Calculated properties

Q: What does GGA-PBEsol give for inverse Heusler Fe2NiGa?
A: The calculated band gap is 0.00 eV.

Task: estimate the HSE result for Heusler TiCo2Al in Fm-3m (remark: doubtful).
Answer: calculated band gap 0.00 eV

Q: What does OFR2 give for Hf3Pt2SSe9 in P3m1 (uniaxially strained by -1% along [1-100])?
A: The calculated band gap is 0.36 eV.

Q: What does HSE give for 21R-SiC in R3m (+3.6% uniaxial strain along [1-100])?
A: The calculated band gap is 2.47 eV.
As measured, unstrained SiC (21R, R3m) has a band gap of 2.86 eV (exciton energy gap, at 4.2 or 6 K).

Task: estimate the DFT-LDA result for Ni5Ge in C2/m.
Answer: calculated band gap 0.00 eV

Q: What does GGA-PBEsol give for Ba3As2P4N8O6 in P-1?
A: The calculated band gap is 3.62 eV.

Q: What does HSE12s give for RbScC2S6 in R-3?
A: The calculated band gap is 2.05 eV.

Q: What does DD-r²SCANH give for Sr2AlNbO6 in Fm-3m?
A: The calculated band gap is 5.27 eV.

Q: What does r²SCAN-L give for TaGaAl2 in I4/mmm?
A: The calculated band gap is 0.00 eV.

Q: What does HSE give for LiZn2InO4 in I-42m?
A: The calculated band gap is 2.72 eV.

Q: What does r²SCAN give for ordered Mg0.5Hg0.5Se in Pmn21?
A: The calculated band gap is 0.87 eV.

Task: estimate the DD-r²SCANH result for PbCl4 in C2/c (at 3 gigapascals).
Answer: calculated band gap 3.43 eV

Q: What does GFN1-xTB (tight binding) give for GeSi2 in P-3m1?
A: The calculated band gap is 0.43 eV.

Task: estimate the r²SCAN0 result for Te2Se in R3m (under biaxial strain of -2% in the (0001) plane).
Answer: calculated band gap 1.38 eV

Task: estimate the HSE result for Ce2O2S in P-3m1 (remark: doubtful).
Answer: calculated band gap 2.24 eV

Q: What does optB88-vdW give for LaIr3Cu2 in P6/mmm?
A: The calculated band gap is 0.00 eV.